Computed values

CuGa₅S₄ (I4̄) by DFT-r2SCAN -> magnetic moment per atom 0.00 Bohr magnetons per atom